formula; system; method; remark; result
N on O's site with added H near the interface of amorphous HfO2 on amorphous InGa3Zn2O8; 2.3 Å into the amorphous InGa3Zn2O8 from interface 1; TASK; "one site in one model; a metastable level in HSE06; the passivant doesn't stay bonded at the defect; includes a wider rearrangement of the stack; its depth differs with its charge; the same calculation in HSE06 missed its lab check"; "thermodynamic transition level ε(+5/+4) relative to the valence band maximum of amorphous InGa3Zn2O8 1.36 eV; thermodynamic transition level ε(+4/+2) relative to the valence band maximum of amorphous InGa3Zn2O8 1.19 eV"
magnesium on the aluminum site near the interface of a-Al2O3 on a-InGa3Zn2O8; 0.0 Å into the amorphous InGa3Zn2O8 from interface 1, at a site bonded to 5 O; DFT-HSE06; "one site in one model; a metastable level; the glass itself may hold the carrier; this method missed its lab check"; "thermodynamic transition level ε(0/-1) relative to the valence band maximum of amorphous InGa3Zn2O8 0.75 eV; trap level (0/-1) below EC of a-InGa3Zn2O8 2.11 eV; thermodynamic transition level ε(0/-1) relative to the valence band maximum of amorphous Al2O3 0.49 eV; trap level (0/-1) below EC of a-Al2O3 4.95 eV"